## Sr2GeO4 in I4/mmm, no. 139, (001) in-plane biaxial strain of +1.5%
PET-MAD-S 1.6 (machine-learned potential) results
strain energy Es: 3.768 meV per atom
mean biaxial stress (tension positive): 3.013 GPa

## RbAsCl2F2 in C2
PBEsol results
remark: doubtful
unit cell dimension a: 8.330 Å
average nearest-neighbor distance for fluorine atoms: 1.755 Å

## CdYZn4 in P6/mmm
MACE-MPA-0 (machine-learned potential) results
remark: without LO-TO splitting
highest phonon wavenumber at q = 0 (without LO–TO splitting): 163 cm^-1

## TiCuGe in P-62m, no. 189
r2SCAN results
density of states within about 0.2 eV of the Fermi energy: 0.794 states/eV per atom